We ran r²SCAN, with a whole hole on Li5Cu(PO4)2 (P21/m) (element: O, hole: whole) and found that its O K-edge energy at the first inflection point (full core hole) is 534.6 eV, its position of the lowest-energy peak in the oxygen K-edge X-ray absorption spectrum calculated with a full 1s core hole is 536.8 eV, its cross-section σ at the first oxygen K-edge NEXAFS peak with a full 1s hole is 1.887 Mb and its energy of the strongest O K-edge peak (full core hole) is 536.8 eV.

We ran r²SCAN, with a whole hole on rhombohedral ordered Ta0.5Nb0.5O (R-3m, #166) (element: O, hole: whole) and found that its O K-edge energy at the first inflection point (full core hole) is 532.0 eV, its position of the lowest-energy peak in the oxygen K-edge X-ray absorption spectrum calculated with a full 1s core hole is 532.6 eV, its cross-section σ at the first oxygen K-edge NEXAFS peak with a full 1s hole is 0.841 Mb and its energy of the strongest O K-edge peak (full core hole) is 538.1 eV.